Q: What does GGA-PBEsol give for F interstitial in an electrode/dielectric/electrode stack of amorphous HfO2 between TiN(001) (1.7 angstrom from the electrode's outer atomic plane at interface no. 1, 8.6×10¹³ per square centimetre) (remark: one site in one model)?
A: The ΔN_Bader of the electrode due to the defect (positive for electrons gained) is -0.43 and the Bader partial charge of F is -0.77 e.

Task: estimate the r²SCAN result for interstitial hydrogen in a monoclinic ZrO2(010) stack between TiN(001) electrodes (in m-ZrO2, 9.2 Å from the electrode surface plane at interface 2, areal density 9.2×10¹³ cm⁻²) (remark: one site in one model; the defect moves or rebonds away from this site).
Answer: ΔN_Bader of the electrode due to the defect (positive for electrons gained) -0.39, Bader partial charge of H -0.63 e and nearest-neighbor distance of the H atom, to Zr 2.13 Å

Q: What does r²SCAN give for substitutional N on the O site in the Ti3AlC(001)/m-HfO2(001)/Ti3AlC(001) metal–insulator–metal stack (1.7 Å from the outermost atomic plane of the electrode at interface 1, coordinated by 2 Hf and 1 Ti, 7.5×10¹³ cm⁻²) (remark: one site in one model; the defect moves or rebonds away from this site)?
A: The ΔN_Bader of the electrode due to the defect (positive for electrons gained) is -0.85, the nearest-neighbor distance of the N atom, to Al is 1.93 Å and the Bader partial charge of N is -2.01 e.

Q: What does LAK give for the N_O substitutional defect in an Ru(0001)/amorphous Al2O3/Ru(0001) metal-insulator-metal stack (1.4 Å from the outermost atomic plane of the electrode at interface 1, coordinated by 2 Al and 1 Ru, 10.5×10¹³ cm⁻²) (remark: one site in one model; the defect moves or rebonds away from this site)?
A: The ΔN_Bader of the electrode due to the defect (positive for electrons gained) is 0.22 and the Bader partial charge of N is -1.32 e.